First-principles data

Crystal; Symmetry; Theory; Remark; net magnetic moment μ [μ_B/atom]
Sc₅Sb₃O₁₂; I4̄3m, cubic; r2SCAN; -; 0.0
Ac₄PoTe₅; Pmc2₁, orthorhombic; r2SCAN+rVV10; -; 0.0
Ba₂AcSF₅; P4/nmm, tetragonal; r2SCAN; -; 0.0
Zr₂Ge₂PS; P4/nmm, tetragonal; r2SCAN; -; 0.0
lithium amide; P4̄2₁m, tetragonal; vdW-DF3-opt2; -; 0.0
Mn4Al3; C2/m; r2SCAN; -; 0.0
BaAlGeN₃; Cc, monoclinic; HSE06; -; 0.0
Cu₃Mg(OH)₆Cl₂; P3̄m1, trigonal; r2SCAN+U+rVV10; the magnetic order is undecided; 0.2
VNi₁₂CuZn₂; P4/mmm, tetragonal; r2SCAN; the magnetic order is undecided; 0.3
PtTi₅O₁₂; P2/c, monoclinic; r2SCAN+U; -; 0.0
Y4GaSe3; Pm-3m; r2SCAN; -; 0.0
GeSe; Pmn21; r2SCAN+D4; -; 0.0
BeZnP4; P43; r2SCAN; -; 0.0
Mn₄GaAlC₂; P6̄m2, hexagonal; r2SCAN; -; 0.0
Cu2SiSeS2; Cmc21; HSE06+D3; -; 0.0
Sr₂C₃; C2/m, monoclinic; r2SCAN; -; 0.0
La₃YMg₂Te₂Se₆; P2₁/c, monoclinic; r2SCAN; -; 0.0
Ag₂HgGeTe₄; I4̄2m, tetragonal; r2SCAN+rVV10; -; 0.0
cesium metatitanate; Cmcm, orthorhombic; r2SCAN; -; 0.0
Mg₂HfTiN₄; I4̄m2, tetragonal; r2SCAN; -; 0.0
MnP-type zirconium monotelluride; Pnma, orthorhombic; r2SCAN+rVV10; -; 0.0
Sr₂Rh₄B; I4/mmm, tetragonal; r2SCAN; -; 0.2
Y₄MnS₇; Cm, monoclinic; r2SCAN; -; 0.0
Zr₂TaAlC₂; P6₃/mmc, hexagonal; r2SCAN; -; 0.0
Sc₃₅GeN₃₂; P4mm, tetragonal; r2SCAN; -; 0.0
CuIn₂PS₂; I4̄m2, tetragonal; HSE06; -; 0.0
ZnAl₃GeN₅; Cm, monoclinic; r2SCAN; -; 0.0
IrVO₄; Cmcm, orthorhombic; HSE06; -; 0.0
BiHf15Zr7Ge7O60; Cm; r2SCAN; -; 0.0
MgReCN; P6₃mc, hexagonal; r2SCAN+rVV10; -; 0.0
GdAg₁₆Al₇B₈O₃₂; I4̄, tetragonal; r2SCAN; the magnetic order is undecided; 0.1
yellow-phase rubidium tin iodide; -; r2SCAN+rVV10; -; 0.0